AsBaO6Pt (space group P312), (0001)-oriented surface, terminated by a half-occupied layer of Ba over 3 O by r2SCAN -> average surface stress (f_xx + f_yy)/2 (positive in tension) -0.5 N/m